Computed values

PBEsol+DMFT run on (100)-oriented CFTS surface (I-42m), 13.5 Å film (remark: not the ground state) finished: largest long-lived d-shell local moment in the paramagnetic state = 3.041 μB, largest unscreened (instantaneous) d-shell local moment = 3.150 μB
PBEsol+DMFT run on MnPt2Sn4 (R-3m), Au substituting for Pt, 1 in 8 finished: largest long-lived d-shell local moment in the paramagnetic state = 3.605 μB, largest unscreened (instantaneous) d-shell local moment = 3.730 μB
PBEsol+DMFT run on dinickel silicide (P-62m), As-for-Si substitution (11-fold site), 1 in 9 finished: largest long-lived d-shell local moment in the paramagnetic state = 0.031 μB, largest unscreened (instantaneous) d-shell local moment = 0.976 μB
PBEsol+DMFT run on FeIr4Al3 (P4/mmm), neutral Al vacancy (site 3 of 3), 32-atom cell finished: largest long-lived d-shell local moment in the paramagnetic state = 2.937 μB, largest unscreened (instantaneous) d-shell local moment = 3.077 μB
PBEsol+DMFT run on Zr5Fe4Rh (P4/mmm) finished: largest long-lived d-shell local moment in the paramagnetic state = 0.548 μB, largest unscreened (instantaneous) d-shell local moment = 1.789 μB, quasiparticle mass enhancement 1/Z = 1.675
PBEsol+DMFT run on Co3ZnC (R-3m) finished: largest long-lived d-shell local moment in the paramagnetic state = 0.442 μB, largest unscreened (instantaneous) d-shell local moment = 1.471 μB
PBEsol+DMFT run on FeCoNiAl (F-43m), neutral Al antisite on the Fe site, 32-atom cell finished: largest long-lived d-shell local moment in the paramagnetic state = 2.519 μB, largest unscreened (instantaneous) d-shell local moment = 2.735 μB
PBEsol+DMFT run on Tl2PdHg2Cl8 (C2/m) finished: largest long-lived d-shell local moment in the paramagnetic state = 0.018 μB, largest unscreened (instantaneous) d-shell local moment = 0.807 μB
PBEsol+DMFT run on CrCo3 (Pm-3m) finished: largest long-lived d-shell local moment in the paramagnetic state = 0.556 μB, largest unscreened (instantaneous) d-shell local moment = 2.114 μB
PBEsol+DMFT run on CaV2O5 (P21/m), H substituting for O (next to 3 V), 1 in 20 finished: largest long-lived d-shell local moment in the paramagnetic state = 1.382 μB, largest unscreened (instantaneous) d-shell local moment = 1.879 μB
PBEsol+DMFT run on Mn2PtNi9 (Cmmm) finished: largest long-lived d-shell local moment in the paramagnetic state = 3.454 μB, largest unscreened (instantaneous) d-shell local moment = 3.631 μB
PBEsol+DMFT run on cotunnite-type manganese(II) fluoride (Pnma) (remark: not the ground state) finished: largest long-lived d-shell local moment in the paramagnetic state = 4.929 μB, largest unscreened (instantaneous) d-shell local moment = 4.936 μB
PBEsol+DMFT run on FePd5Sb (P4/mmm) finished: largest long-lived d-shell local moment in the paramagnetic state = 3.055 μB, largest unscreened (instantaneous) d-shell local moment = 3.146 μB
PBEsol+DMFT run on Mo3VS6Se2 (P-6m2), neutral H interstitial defect, 36-atom cell finished: largest long-lived d-shell local moment in the paramagnetic state = 0.333 μB, largest unscreened (instantaneous) d-shell local moment = 1.798 μB
PBEsol+DMFT run on quadruple perovskite CaPd3V4O12 finished: largest long-lived d-shell local moment in the paramagnetic state = 0.542 μB, largest unscreened (instantaneous) d-shell local moment = 1.538 μB
PBEsol+DMFT run on ZrTiSn (P4/nmm) finished: largest long-lived d-shell local moment in the paramagnetic state = 0.420 μB, largest unscreened (instantaneous) d-shell local moment = 1.698 μB, quasiparticle mass enhancement 1/Z = 1.364
PBEsol+DMFT run on CaCo2As2 (Cmme) finished: largest long-lived d-shell local moment in the paramagnetic state = 0.380 μB, largest unscreened (instantaneous) d-shell local moment = 1.457 μB
PBEsol+DMFT run on CaMnRuP2 (F222) finished: largest long-lived d-shell local moment in the paramagnetic state = 0.948 μB, largest unscreened (instantaneous) d-shell local moment = 2.087 μB, quasiparticle mass enhancement 1/Z = 1.820
PBEsol+DMFT run on TiBi (P4/nmm) finished: largest long-lived d-shell local moment in the paramagnetic state = 0.171 μB, largest unscreened (instantaneous) d-shell local moment = 1.671 μB, quasiparticle mass enhancement 1/Z = 1.181
PBEsol+DMFT run on FeAuSb4 (P2/m) finished: largest long-lived d-shell local moment in the paramagnetic state = 0.466 μB, largest unscreened (instantaneous) d-shell local moment = 1.695 μB, quasiparticle mass enhancement 1/Z = 1.397
PBEsol+DMFT run on YFe2BSi (I4mm) finished: largest long-lived d-shell local moment in the paramagnetic state = 1.209 μB, largest unscreened (instantaneous) d-shell local moment = 2.064 μB
PBEsol+DMFT run on TaWO4, slab cut parallel to the (100) plane, about 8 Å thick ({001} on the underlying tetragonal axes), with Mo for the outermost Ta finished: largest long-lived d-shell local moment in the paramagnetic state = 0.548 μB, largest unscreened (instantaneous) d-shell local moment = 1.686 μB
PBEsol+DMFT run on CaIrNiP2 (I-4m2) finished: largest long-lived d-shell local moment in the paramagnetic state = 0.111 μB, largest unscreened (instantaneous) d-shell local moment = 0.971 μB
PBEsol+DMFT run on (001)-oriented Rh8Sn surface (I4/mmm), 3.8 Å film finished: largest long-lived d-shell local moment in the paramagnetic state = 0.305 μB, largest unscreened (instantaneous) d-shell local moment = 1.319 μB, quasiparticle mass enhancement 1/Z = 1.368